Calculated properties

* CsCuCoS$_{2}$ in I$\bar{4}$m2, under uniaxial strain of +1.5% in the [001] direction: DFT-PBEsol density of states within about 0.2 eV of the Fermi level 0.822 states/eV per atom, spin polarisation near the Fermi level -52.48 %, largest spin moment on one atom 1.842 μB, energy relative to the unstrained cell 0.610 meV/atom, uniaxial stress, positive in tension 0.793 GPa
* CaSrV2O6 in I-42m, at 4 GPa: PBEsol+U density of states within about 0.2 eV of the Fermi level 0.329 states/eV per atom
* RuPdGe$_{2}$Si$_{2}$ in R$\bar{3}$m, constrained to the RuNiGe$_{2}$Si$_{2}$ lattice: DFT-PBEsol density of states within about 0.2 eV of the Fermi level 0.366 states/eV per atom
* CoNi5Si3 in I-4m2: DFT-HSE06 density of states within about 0.2 eV of the Fermi level 0.217 states/eV per atom